Calculated properties

Compound; Space group; System; Functional; Remark; Highest phonon wavenumber at q = 0 (without LO–TO splitting) [cm^-1]
orthorhombic PdKCsCl4; Pmmm; -; DFT-PBEsol; without LO-TO splitting; 333
monoclinic Hf2TiS2Se4; C2; -; rVV10; without LO-TO splitting; 297
tetragonal GaZn2Ca3; P4/mmm; (100) in-plane biaxial strain of +1%; DFT-PBEsol; without LO-TO splitting; 175
Sr2Au2AsPO8; Amm2; -; MACE-MPA-0 (machine-learned potential); without LO-TO splitting; 904
Co2PdNi2; C2/m; -; DFT-r2SCAN; without LO-TO splitting; 257
tetragonal W3Ta; P4/nmm; -; DFT-PBEsol; without LO-TO splitting; 215
triclinic Ag2PbSiS3Se; P1; -; PET-OMAD-S (machine-learned potential); without LO-TO splitting; 494
tetragonal GaRhSr; P4/nmm; (001) in-plane biaxial strain of +1.5%; DFT-r2SCAN; without LO-TO splitting; 217
monoclinic Cu2GeS3; -; [001] axis strained by +1.6%, remaining dimensions unchanged; PET-MAD-S 1.6 (machine-learned potential); without LO-TO splitting; 380
rhombohedral ordered Mg0.4Zn0.6Se; R3m; -; DFT-PBEsol; without LO-TO splitting; 325
trigonal Ag2SrBaP2; P-3m1; (0001) in-plane biaxial strain of -1.2%; DFT-PBEsol; without LO-TO splitting; 256
rhombohedral VMgI4; R-3m; under uniaxial strain of +2.4% in the [11-20] direction; HSE06+D3(BJ); without LO-TO splitting; 289